According to LDA, the (10$\bar{1}$0) facet of Co$_2$Ag [P$\bar{3}$m1, trigonal] (9.1 Å film) (remark: doubtful: it includes the strain energy of another functional's geometry) has a surface energy of 1.52 J/m². At the PBEsol level, the (010) facet of MgMnZn$_6$ [Amm2, orthorhombic] (12.4 Å film) shows a surface energy of 1.05 J/m². According to HSE06, a $\mathrm{Al_{Pt}}^{0}$ center in Mo$_3$Co$_2$PtAl$_2$ [Pm, monoclinic] (32-atom cell) has a density of states within about 0.4 eV of the Fermi level of 0.391 states/eV per atom, a spin polarisation near the Fermi level of 5.40 %, a net spin moment of the cell of 17.47 μB and a largest spin moment on one atom of 2.124 μB. According to PBEsol, a $\mathrm{As_{Zr}}^{0}$ center (14-fold site) in Zr$_6$RhAs$_2$ [P31m, trigonal] (27-atom cell, from the pure elements) has a formation energy of 0.14 eV. According to PBEsol, the (11$\bar{2}$0) facet of Ru$_3$Rh$_3$Co [R3m, rhombohedral] (6.6 Å film) has a net magnetic moment of 0.37 μB per atom. According to mBEEF, a $\mathrm{In_{Nb}}$ center in palmierite-type Ba$_3$Nb$_2$O$_8$ (1 in 4) has a calculated widest gap near the Fermi level of 3.335 eV and a calculated gap between filled and empty levels of 0.067 eV. According to PET-OMat-S (machine-learned potential), YScInN$_3$ [Pmmn, orthorhombic] has a shear modulus (Hill average) of 97.32 GPa, a Young's modulus (Hill average) of 243.9 GPa, a Poisson's ratio (Hill average) of 0.253, a longitudinal speed of sound in a polycrystal of 6.927 km/s, a transverse speed of sound in a polycrystal of 3.984 km/s and an elastic Debye temperature of 558.5 K. According to vdW-DF3-opt1, CsRb$_3$OBr$_2$ [Immm, orthorhombic] (remark: doubtful: it includes the strain energy of another functional's geometry) has an energy of mixing from Rb4OBr2 and Cs4OBr2 in the I4/mmm structure of 21.54 meV/atom.